K₂Mn₃O₇ [P1̄] | r2SCAN+U | effective mass of electrons at an angle of 11° to the normal of the ab plane: 3.0 m_0 | effective mass of electrons at an angle of 8° to [110]: 4.5 m_0 | effective mass of electrons at an angle of 10° to [11̄0]: 11 m_0
Mg₃CuAu₁₂ [P4/mmm] | DFT-r2SCAN | Cu 3d electron count per atom (filled states): 9.8 | occupied Cu 3d band center relative to the Fermi level: -2.31 eV | Au 5d electron count per atom (filled states): 9.8 | occupied Au 5d band center relative to the Fermi level: -4.78 eV
Y₆AgAl [I4/mmm] | DFT-r2SCAN (remark: metallic, and in good metals electrons carry most of the heat) | K/G: 1.66 | longitudinal wave speed c_L: 4.35 km s⁻¹ | speed of sound (transverse waves): 2.52 km s⁻¹ | average sound velocity: 2.79 km s⁻¹ | Debye characteristic temperature: 272 K | minimal lattice thermal conductivity (k_min): 0.56 W/(m K)
ScRhPtGa [I4̄m2] | DFT-r2SCAN | DOS(E_F): 0.24 per eV per atom
BaIn₂Sn₃ [P6/mmm] | DFT-r2SCAN | V/N: 31 Å^3/atom
Sr₃In₆Sn₅ [Pmmn], 119Sn Mössbauer effect | DFT-r2SCAN | average isomer shift relative to CaSnO₃ or SnO₂: 2.27 mm/s
La₂MgNi₄Ge₃ [P4̄m2] | DFT-r2SCAN | 450 nm reflectance: 43 % | 550 nm reflectance: 50 % | 633 nm reflectance: 52 % | 650 nm reflectance: 53 %
BaMg4Zn4 [P42/nmc] | DFT-r2SCAN | width of the hyperbolic frequency range: 0.00 eV | mean imaginary dielectric constant ε₂ due to interband transitions at wavelengths of 800 to 2500 nm: 46
Ta₄C₂PS [P6̄m2] | DFT-r2SCAN (remark: metallic, and in good metals electrons carry most of the heat) | electronic thermal conductivity from the Wiedemann–Franz law at 300 K: 21 W/(m K) | K/G: 1.88 | longitudinal wave speed c_L: 5.61 km s⁻¹ | speed of sound (transverse waves): 3.13 km s⁻¹ | average sound velocity: 3.48 km s⁻¹ | Debye characteristic temperature: 435 K | minimal lattice thermal conductivity (k_min): 1.2 W/(m K)
YBi2O4Cl [P4/mmm] | r2SCAN+SOC | VB spin splitting: 0.00 meV | VB spin-splitting coefficient α: 0.00 eV Å | conduction-electron spin splitting: 0.00 meV | coefficient α of the linear-in-k spin splitting in the conduction band: 0.00 eV Å
Fr₃Ca₂I₂Br₅ [I4/mmm] | r2SCAN+rVV10 | electron effective mass m*: 0.32 m_0
Tl3MnCl6 [P-1] | r2SCAN+U+rVV10 | energy above the ground-state hull: 49 meV atom⁻¹ | crystal density: 5.31 g/cm³ | formation energy E_f calculated with spin–orbit coupling (SOC): -1.180 eV/atom
Ca₄AgZn₃ [Pmm2] | DFT-r2SCAN | V/N: 26 Å^3/atom
RbMgNpBr₆ [P3̄1c] | r2SCAN+U | Np-projected spin moment magnitude from a calculation with spin-orbit coupling: 3.66 Bohr magnetons | total spin magnetization with SOC: 3.89 μB per formula unit
Ag₄ScF₇ [C2/m] | DFT-r2SCAN | V/N: 15 Å^3/atom
HfZr6Bi2 [P-62m] | DFT-r2SCAN | ⟨V_Bader⟩(Hf): 28.1 Å^3 | ⟨V_Bader⟩(Zr): 19.8 Å^3 | ⟨V_Bader⟩(Bi): 33.9 Å^3